Ta₂Mo₂C₃ (space group C2/m), dilute solid solution of aluminum by PBEsol → heat of solution of Al 0.72 eV, heat of solution of Al at saturation 1.21 eV, change of volume by one atom of Al -3.2 Å³
Rb2AgTaS4 (space group Fddd) by r2SCAN+rVV10 → bulk modulus 20 GPa
RbSc₃Se₄ (space group P6₃/mmc) by r2SCAN+rVV10 → magnetic moment 0.0 μB/atom
Cu2ZnSiSe2S2 (space group C2), Ag on Cu's site by the study of a defect (r2SCAN, against HSE06's band edges) → defect's formation energy in mid-gap, under the growth that favours it 0.49 eV